Computed values

copper at the Σ5 [001](210) symmetrical tilt grain boundary in fcc aluminum, interstitial site, solute coverage 2.8 atoms/nm² by DFT-r2SCAN → minimum Cu-Al internuclear distance 2.44 angstrom, expansion normal to the boundary relative to the clean boundary 0.24 angstrom
Si (space group Fd-3m), recoiling Si atom, bonded to 4 Si, 144-atom cell at 0 K, kicked along [0.84 -0.49 -1], 15° from pointing at a bonded neighbour, on a line that passes 0.6 Å from the Si atom 2.3 Å ahead, one trajectory after a recoil of 14.3 eV by r²SCAN molecular dynamics → E<sub>kin</sub> of the PKA at 36.8 fs 0.92 eV, E<sub>kin</sub> of the PKA at 56.94 fs 0.20 eV, E<sub>kin</sub> of the PKA at 84.88 fs 0.04 eV
the aqueous equilibrium [In(NO3)(H2O)5]²⁺ + NO3⁻ ⇌ [In(NO3)2(H2O)4]⁺ + H2O, ligand, in any protonation state: nitrate by PBE0-D3(BJ)/SMD//B3LYP-D4 with no outer waters (remark: the same calculation in ωB97M-V/SMD missed its lab check; the method's mean absolute error on like measurements is 8.8 log units) → common logarithm of the equilibrium binding constant at 25 °C 1.0
gaseous Ni(allyl)2⁻, anion of: bis(allyl)nickel by ωB97M-V//ωB97X-D3(BJ) → multiplicity of the most stable spin state 2
bare anatase-phase TiO<sub>2</sub> (101) substrate, surface Ti atom (bonded to 5 O, and to Cl of the adsorbate; 0.8 Å below the adsorbate-free surface's top heavy atom) beside the adsorbed product of the step MoO2Cl2 → MoO2Cl* + Cl*, 0.86 nm⁻² coverage by PBEsol ΔSCF on r²SCAN+rVV10 geometries (remark: its lab check passed, but had no case like this; the product may have lower forms; less sure for a transition metal in a compound) → Ti 2p3/2 binding energy shift relative to the substrate peak -0.18 eV
CH<sub>3</sub>CH* → CH<sub>3</sub>C* + H* on the N-terminated ε-TaN(10-11) surface by r²SCAN+rVV10//rev-vdW-DF2 (remark: the same calculation in rev-vdW-DF2 missed its lab check) → activation barrier relative to the adsorbed reactant 0.45 eV
a-InGaZnO<sub>4</sub> obtained at a quenching rate of 3 K ps⁻¹, Zn atom (bonded to 5 O at 2.00 to 2.27 Å), pristine structure from quench run 4 by LAK on r²SCAN geometries (remark: such values missed their lab check; a learned potential made the glass) → nuclear quadrupole coupling constant C_Q of ⁶⁷Zn -20.5 MHz
polar orthorhombic (Pca21) ZrO2 with Y on 6.25% of the cation sites and compensating vacancies on 1.56% of the O sites, (001) film at +3% biaxial strain, one quasi-random Zr30Y2O63 cell, lowest unconstrained path found for polarization reversal in 32 formula units by DFT-PBEsol (remark: not checked against measurements; the path passes a structure below both polar states; its saddle is one of uniform reversal) → ΔE<sub>sw</sub> (switching barrier) 13.6 meV per formula unit
pristine (010) facet of Pnma NiSi (smallest lattice constant b), surface Ni atom (bonded to 5 Si, and to Al of the adsorbate; 0.1 Å below the adsorbate-free surface's top heavy atom) beside intact adsorbed AlEt3, 0.89 nm⁻² coverage by PBEsol ΔSCF on r²SCAN+rVV10 geometries (remark: its lab check passed, but had no case like this; the thin slab distorts; the surface is metastable, as it has a lower form; its calibration, in a metal, may not carry over; at best metastable, as a reacted form is lower) → binding energy of the Ni 2p3/2 photoemission line (zero at the Fermi level, calibrated using one measured line) 853.13 eV
wurtzite gallium(III) nitride (space group P6<sub>3</sub>mc), F<sub>N</sub>-F<sub>N</sub> complex, net charge +2 e by DFT-r2SCAN → Ga Bader charge (one atom, 3.3 Å from the defect center) 1.09 e, N Bader charge (one atom, 3.5 Å from the defect center) -1.59 e, Ga Bader charge (one atom, 3.8 Å from the defect center) 1.65 e, N Bader charge (one atom, 4.2 Å from the defect center) -1.60 e, N Bader charge (one atom, 4.3 Å from the defect center) -1.60 e, N Bader charge (one atom, 4.9 Å from the defect center) -1.60 e
dimerized Si<sub>0.5</sub>Ge<sub>0.5</sub>(100)-(2×1) with all dimer atoms singly capped by hydrogen, etch step F2(g) → F (on a further Si) + F (on the site's own Si), with the surface's Ge-Si (the named bond) parted (the first reaction of F2 near the Si-Ge back bond of (*Ge)2(*GeH)SiH), at a site with one Ge that starts bonded to Si at 2.39, Si at 2.40, Si at 2.44 and Ge at 2.45 Å, 1.22 nm² cell by r²SCAN+rVV10 (remark: not checked against measurements; one random arrangement of the alloy) → energy change on forming the product from the separated reactants -5.90 eV
bilayer HfSe<sub>2</sub> in antiparallel alignment as it slides from the AbC AcB to the AbC BaC configuration, compressed along the stacking direction at 8 GPa, stacking written bottom first, anions in caps by optB86b-vdW (remark: the same calculation in r2SCAN+rVV10 missed its lab check; sensitive to the choice of valence shells) → domain wall width w<sub>shear</sub> (FK model) 2.08 nm